compound  symmetry  theory  elastic constant C45 [GPa]  elastic constant C46 [GPa]  elastic constant C56 [GPa]
triclinic bismuth magnesium zinc oxide (Bi₃MgZn₂O₈)  P-1  r2SCAN meta-GGA  -0.2  -9.9  3.4